ordered CdS₀.₂Te₀.₈ (I-4) was studied in HSE06 hybrid DFT, where its ΔEf equals -0.6 eV per atom.